First-principles data

crystal  space group  theory  unscreened plasma energy of free electrons [eV]  least unscreened plasma energy over polarisations [eV]  lowest plasmon [eV]  sunlight absorbed by an opaque piece [%]  daylight through a 10 nm film [%]  width of hyperbolic range [eV]
Hf2ZrZnN  Cmcm  r2SCAN  3.77  2.55  16.60  48  26  0.00